Computed values

Calculations on oxygen atoms inserted at random interstitial positions in IrSi (iridium monosilicide) (#62) (6.0 for every 100 atomic sites of the perfect crystal) with DFT-PBEsol yield a minimum O–O nearest-neighbor distance of 3.36 Å, a minimum interatomic distance r_min for O-Ir pairs of 2.06 Å, a minimum interatomic distance r_min for O-Si pairs of 1.66 Å, a minimum Ir–Ir nearest-neighbor distance of 2.66 Å, a minimum interatomic distance r_min for Ir-Si pairs of 2.23 Å and a minimum Si–Si nearest-neighbor distance of 2.44 Å. Calculations on H atom elimination from BH2(PH3) upon gas-phase electron capture to leave the BH(PH3)⁻ anion with ωB97M-V//ωB97X-D3(BJ) (remark: not checked against measurements) yield a thermochemical threshold at 0 K of 3.82 eV. With harmonic transition-state theory on rev-vdW-DF2, we obtain for the reaction cyclo[C(CH)CHCHCHCHCH]* → cyclo[C(C)CHCHCHCHCH]* + H* on Mo(110) (remark: this method missed its lab check on barriers) a base-10 logarithm of the forward reaction rate constant in s⁻¹ at 200 °C of 8.1, a base-10 logarithm of the forward reaction rate constant in s⁻¹ at 300 °C of 9.0, a base-10 logarithm of the forward reaction rate constant in s⁻¹ at 400 °C of 9.7 and a log10 of the backward rate constant in site⁻¹ s⁻¹ at 300 °C and unit coverages of 5.9. Calculations on an O atom (bonded to 2 In and 2 Zn; 3.93 Å from the defect) at interstitial H (charge -1; as a hydroxyl; nearest metals Ga at 2.2 Å, Zn at 2.2 Å, Ga at 2.5 Å, Zn at 2.6 Å and In at 3.1 Å) in amorphous In-Ga-Zn oxide (In:Ga:Zn = 4:2:3) with LAK on r2SCAN geometries (remark: such values missed their lab check; a learned potential made the glass; metals trap two of the electrons, and in HSE06 such forms are almost never as stable as charge +1; includes a lasting rearrangement of the glass) yield a C_Q (e²qQ/h) of ¹⁷O of 2.64 MHz. With DFT-r2SCAN, we obtain for a Ga atom (bonded to 4 O; 3.78 Å from the defect) at an O vacancy (charge +2; the missing O was bonded to 2 Ga and 1 Zn; nearest metals Zn at 2.7 Å, Ga at 2.7 Å, Ga at 3.1 Å, Zn at 3.7 Å and Ga at 3.8 Å) in Ga-Zn-O in the amorphous phase (Ga:Zn at. ratio 1:1) (remark: such values missed their lab check; a learned potential made the glass) a gallium-71 quadrupolar coupling C_Q of -13.4 MHz and a η_Q of 0.41. With r2SCAN+rVV10, we obtain for Y- and Ta-codoped o-HfO2 (Pca2₁), Y at 12.5% and Ta at 12.5% of the cation sublattice (zero stress, single Hf24Y4Ta4O64 SQS, homogeneous polarization switching via Pbcm, O ions crossing the cation planes) (remark: not checked against measurements) a polarisation switching barrier of 150.1 meV per formula unit, an energy of the switched state relative to the initial state, with the dopant sites unchanged of 0.3 meV per formula unit and a P_s = ΔP/2 along the c axis of 67.9 μC/cm². With DD-RSH-CAM, we obtain for P at an interstitial site (P_{i}) in polar orthorhombic zirconia (remark: the guest may have taken a host atom's site; this charge state isn't settled) a distance between P and its nearest neighbor Zr in the -3 charge state of 2.40 Å. Calculations on a parallel bilayer of MoSe2 on WSe2 midway between AbA BcB and AbA CaC stacking (stacking written from the bottom layer up, anion sites capitalized, lattice mismatch fully accommodated by strain, field-effect doping with two symmetric gates, 300 K electronic temperature, no relaxation upon doping) with rev-vdW-DF2 with spin-orbit coupling (remark: not checked against measurements) yield a relative electronic free energy at a hole concentration of 3×10¹³ cm⁻² (AbA BcB stacking as reference) of 17.42 meV per unit cell, a relative electronic free energy at a hole concentration of 1×10¹³ cm⁻² (AbA BcB stacking as reference) of 17.38 meV per unit cell, a relative electronic free energy at a hole concentration of 0.3×10¹³ cm⁻² (AbA BcB stacking as reference) of 17.54 meV per unit cell, an electronic free energy relative to AbA BcB stacking with no carriers of 17.63 meV per unit cell, an electronic free energy relative to AbA BcB stacking at an electron density of 0.3×10¹³ cm⁻² of 17.61 meV per unit cell and an electronic free energy relative to AbA BcB stacking at an electron density of 1×10¹³ cm⁻² of 17.54 meV per unit cell.